Computed values

Formula, Space group, Case, Functional, Remark, Result
Al3Sc, Pm-3m, "randomly placed interstitial F atoms, 5.8 per 100 lattice sites", LDA on PBEsol geometries, the interstitials may not be on their most stable site, density of states at the Fermi level 0.35 states/(eV atom)
clean (001) surface of monoclinic HfO₂, -, "ordered monolayer of the phosphonic acid C6H2F5O3P (R-PO(OH)2 → RPO3H* + H*, R = pentafluorophenyl, H* on a surface anion), 1.9 molecules per square nanometre, with 1 in the computational cell", rev-vdW-DF2, "this kind of calculation missed its lab check; protons moved, so the layer isn't quite the equation's product; includes a rearrangement of the surface; the reference surface relaxed to a lower form", "monolayer thickness d between the uppermost atoms of the uncoated substrate and of the molecules, neglecting H 6.5 Å"